First-principles data

| crystal | symmetry | method | theoretical minimum direct band gap [eV] | theoretical band gap including spin-orbit coupling [eV] | theoretical min. direct gap (incl. SOC) [eV] |
|---|---|---|---|---|---|
| CsNa3U4Mo2O20 | P-1, No. 2 | HSE06 hybrid DFT | 3.69 | 3.28 | 3.28 |